Task: estimate the transition-state theory on r²SCAN+rVV10 (no better than guessing on published processes) result for the initial uptake of bis(cyclopentadienyl)dimethylhafnium with no inhibitor on clean (001) surface of C54-phase TiSi₂ compared with an amorphous SiO₂ surface bearing 4.1 OH/nm² (precursor gas at 10 Pa) (remark: this method missed its lab check on sticking probabilities; first steps on ideal surfaces, not a film's selectivity; one patch of a glass that a learned potential made; the slab has a lower form; this approach missed its lab check on selectivity).
Answer: decades of uptake selectivity, TiSi₂(001) over SiO₂, at 150 °C 0.0, decades of uptake selectivity, TiSi₂(001) over SiO₂, at 250 °C 0.0 and decades of uptake selectivity, TiSi₂(001) over SiO₂, at 350 °C 0.3